| Compound | Symmetry | System | Theory | Result | experimental value |
|---|---|---|---|---|---|
| tin molybdenum oxide SnMoO<sub>4</sub> | Pnma | - | r²SCAN | mean surface energy of the equilibrium shape 0.16 J/m²; share of the equilibrium shape on its main form of face 79 %; flatness of the equilibrium shape 1.15; elongation of the equilibrium shape 2.82; formation energy of a 5 nm particle -1.854 eV per atom | - |
| MnIr3 | P63/mmc | (0001) surface | the study of adsorption in BEEF-vdW (on RPBE's structures) | spread of the adsorption energy of O over BEEF-vdW's ensemble 0.20 eV; spread of the adsorption energy of CO over BEEF-vdW's ensemble 0.14 eV; spread of the adsorption energy of O less that of CO over BEEF-vdW's ensemble 0.26 eV | - |
| MnGa<sub>6</sub> intermetallic | P2<sub>1</sub>/m | (001) facet | r²SCAN | surface energy 0.7 J/m² | - |
| magnesium aluminum titanium oxide Mg<sub>11</sub>Al<sub>6</sub>Ti<sub>6</sub>O<sub>32</sub> | R32 | - | HSE06 | volume 10 Å³ per atom | - |
| tantalum hemicarbide (Ta<sub>2</sub>C) | Cmce | - | r²SCAN | density 14.99 g/cm³; cohesive energy 8.50 eV/atom; states at Fermi level 0.26 per eV per atom | Ta2C (hexagonal): density = 15 g/cm³ (theoretical (fully dense)), cohesive energy = 8.58 eV per atom (atomization energy from thermochemical data at 298 K) |
| Mn<sub>2</sub>TaAl intermetallic | Fm-3m | - | r²SCAN | shear modulus 75 GPa; Young's modulus 184 GPa | - |
| SmCu2Si2 | I4/mmm | - | r²SCAN | volume 16 Å³ per atom | - |
| TlCa<sub>2</sub>VRe<sub>2</sub>O<sub>12</sub> | C2/c | (010) facet | r²SCAN | ionization potential 6.8 eV | - |
| half-Heusler TiFeSb | - | compare: mixture | RPBE against the same mixture relaxed again | energy in RPBE above the mixture of its competing phases -36 meV per atom | - |
| silicon carbide (SiC) | Pnnm | - | DD-RSH-CAM | computed band gap 3.5 eV | SiC (α, P63mc): band gap = 3.0 eV (300 K, indirect) |
| lanthanum bismuth oxide La<sub>3</sub>BiO<sub>2</sub> | I4/mmm | - | r²SCAN | energy of formation -2.4 eV per atom | - |
| Bi<sub>4</sub>Cu<sub>8</sub>O<sub>4</sub>S<sub>7</sub> | P2/m | - | r2SCAN+rVV10 | bulk modulus 80 GPa | - |